Computed values

Crystal, System, Theory, Remark, Si–N distance (attacked atom to leaving atom) [Å], Si–O distance (attacked atom to the molecule's O) [Å], Distance of the transferred hydrogen atom from the molecule's oxygen atom [Å], r(leaving N···transferred H) [Å]
"H-containing amorphous SiOCN (11 at.% H, simulated as Si40O40N18C10H14)", "reaction Si-N + CH3OH → Si-OCH3 + H-N of one molecule with one Si-N bond, reactant state, molecule at the typical Si–N bond of 1.74 Å, attacked Si: 2 O, 2 N, leaving N: 3 Si at 107°, 124° to the bond", r2SCAN+rVV10, the glass is a bond-switching model, 1.75, 5.74, 0.97, 4.34